Calculated properties

Within r²SCAN+rVV10, the etch step (*Si)SiF3 + F(g) → *Si• + SiF4(g) (F• breaking the last Si-Si back bond; once the site has reacted with 2 F2; Ge in place of one of the site's Si neighbours) on Si(100)-(2×1), with one F on each dimer atom (1.18 nm² cell) (remark: this method missed its lab check on barriers; its electronic state is in doubt; no saddle was found; semilocal DFT tends to lower or remove radicals' barriers) is found to have an overall energy barrier, desorption included (largest energy rise from any state to any later state) of 0.53 eV.
Within r²SCAN+rVV10, the reaction O-H* + CoCp2 → O-Co(C5H5)* + CpH (first ligand exchange) on OH-terminated α-cristobalite SiO2(101), 4.9 single SiOH/nm² (1.63 nm² cell) (remark: this method missed its lab check on barriers; a higher saddle may lie on the way; a spin crossing wasn't calculated; its electronic state is in doubt) is found to have an overall activation energy, largest rise from any state to a later one, with desorption included of 1.67 eV.